Simulation summary

* α-alumina (R-3c), (Cl_O + O_i) complex: DFT-HSE06 (remark: Cl_O–O_i(+5) can rearrange into a lower defect; Cl_O–O_i(+5) has rearranged away from the named sites; Cl_O–O_i(+5) may not be converged; the host may rearrange around O_i(+2)) pairing energy for (Cl_O-O_i)^{•••••} from Cl_O^{•} + O_i^{••} + 2 h⁺ (isolated defects minus complex) 0.12 eV
* ScTa2S6 (C2/m): r²SCAN+rVV10 formation energy per atom -1.41 eV per atom